First-principles data

At the DFT (r2SCAN) level, oxygen vacancy (V_O) in low-density amorphous InGaZnO₄ (ρ = 5.24 g/cm³) (168-atom sample no. 6, Fermi level at the conduction band minimum, against ½O2) (remark: a learned potential made the glass; not checked against measurements; corrected for the glass's own relaxation) shows an E_form,min + E_mig (long-range), charge +2 of 4.28 eV.
At the RPBE//rev-vdW-DF2 level, CH₂CHCHCH₂* → CH₂CHCHCH* + H* on the Al-terminated θ-CuAl₂(001) surface (remark: not checked against measurements) shows a reaction energy E_rxn, non-interacting separate adsorbates of 0.45 eV.
At the transition-state theory on r2SCAN+rVV10 level, the reaction N-H* + RuO4 → N-RuO3(OH)* on amorphous Si2N2O with 1.7 NH2, 3.4 OH and 3.4 NH per nm² (1.18 nm² cell, gas at 10 Pa) (remark: this method missed its lab check on sticking probabilities; an electron probably moves on adsorption; its edge-sharing tetrahedra may be unusually reactive; one patch of a glass that a learned potential made; the product can fall back, so it assumes a further step that takes 1 s; the slab has a lower form; with estimated vibrations) shows a lg(r_net / s⁻¹) per site, competing pathways excluded, T = 150 °C of -17.6, a lg(r_net / s⁻¹) per site, competing pathways excluded, T = 250 °C of -16.8, a lg(r_net / s⁻¹) per site, competing pathways excluded, T = 350 °C of -16.2 and a lg(r_net / s⁻¹) per site, competing pathways excluded, T = 450 °C of -15.7.
At the r2SCAN + dilute-defect thermodynamics with r2SCAN vibrations level, a V_Si center in Pd₂Si in P6̄2m, no. 189 (site of multiplicity 2 and symmetry -6..) (remark: this method missed its lab check on diffusion in compounds; the vibrations may not be converged with the k-points; the crystal distorts easily, so it may depend on the cell; may be far off, as the crystal is nearly unstable) shows a log₁₀ of the thermal-equilibrium defect concentration per lattice site at 400 °C at exact stoichiometry of -10.0, a base-10 logarithm of the equilibrium number of defects per lattice site at 400 °C in off-stoichiometric material with 0.2 at.% excess palladium of -4.3 and a base-10 logarithm of the equilibrium number of defects per lattice site at 400 °C in off-stoichiometric material with 0.2 at.% excess silicon of -16.7.
According to r2SCAN+rVV10, AlMe2Cl adsorbed on Si0.5Ge0.5(100)-(2×1), with one Cl on each dimer atom (coverage 0.82 per nm², intact) (remark: one random arrangement of the alloy; at best metastable, as a reacted form is lower in r2SCAN+rVV10) has a shortest bond length between an Al atom of the adsorbate and an Cl atom of the surface of 2.44 Å and a maximum change in Al–Cl bond length upon adsorption of 0.073 Å.
At the RPBE//rev-vdW-DF2 level, the reaction Co(acac)* → Co* + acac* on Si-terminated CoSi2(111) (acac: acetylacetonate) (remark: this method puts whole depositions too far uphill) shows a reaction energy E_rxn, non-interacting separate adsorbates of -0.18 eV.
According to transition-state theory on r2SCAN+rVV10, (cyclopentadienyl)tris(dimethylamido)hafnium adsorbed on a full inhibitor layer of octylphosphonic acid (bound by OctPO3H2 → PC8H18O3* + ½ H2; 5.4 per nm²) on pristine W(110) (1.48 nm² cell, gas at 10 Pa) (remark: not checked against measurements; with estimated vibrations) has a log10 of the equilibrium site occupancy (fraction of sites) by the intact molecule at 250 °C, neglecting reactions of -10.7.
According to r2SCAN+rVV10, O₂ adsorption on OH- and H-covered Ge(100)-2×1, one OH and one H per dimer, all OH on the same side of the row (coverage 0.78 per nm², intact) (remark: at best metastable, as a reacted form is lower in r2SCAN+rVV10; a bond of the surface opens) has an E_def,surf of 2.93 eV, an adsorbate strain energy (distortion/interaction analysis) of 1.64 eV, an interaction energy between the deformed adsorbate and the deformed surface of -5.27 eV, a ΔE_c,nl on adsorption (nonlocal dispersion term) of -0.12 eV, a ΔZPE_ads of 0.06 eV and a highest normal-mode wavenumber of the adsorbate in the harmonic approximation of 839 cm-1.